Computed values

compound	case	theory	remark	nuclear quadrupole coupling constant C_Q of ¹⁷O [MHz]	quadrupolar asymmetry
a-InGaZnO<sub>4</sub> (low density, 5.53 g/cc)	O atom (bonded to 2 In, 1 Ga and 1 Zn at 1.80 to 2.48 Å), quenched sample no. 5, free of defects	r²SCAN	such values missed their lab check; a learned potential made the glass	2.78	0.71